First-principles data

With HSE, we obtain for substitutional carbon (C_O) with additional hydrogen near the a-Al2O3/a-In3GaZn2O8 heterointerface (2.3 Å from interface 1 on the amorphous In3GaZn2O8 side) (remark: one site in one model; one charge is only metastable; the passivant doesn't stay bonded at the defect; includes a wider rearrangement of the stack; an unsure charge correction; its depth differs with its charge; this method missed its lab check) an ε(+5/+4) − E_VBM, a-In3GaZn2O8 of 4.40 eV.
Calculations on O-site N near the a-HfO2/a-In3GaZn2O8 interface (6.4 Å deep in the a-In3GaZn2O8 layer measured from interface 1, bonded to 1 Ga, 2 In and 1 Zn) with HSE (remark: one site in one model; includes a wider rearrangement of the stack; not converged with the cell's size; its depth differs with its charge; this method missed its lab check) yield an ε(+5/+4) − E_VBM, a-In3GaZn2O8 of 1.07 eV, a (+5/+4) charge transition level below the CBM of amorphous In3GaZn2O8 of 1.19 eV, an ε(+5/+4) − E_VBM, a-HfO2 of 1.23 eV and a (+5/+4) charge transition level below the CBM of amorphous HfO2 of 4.32 eV.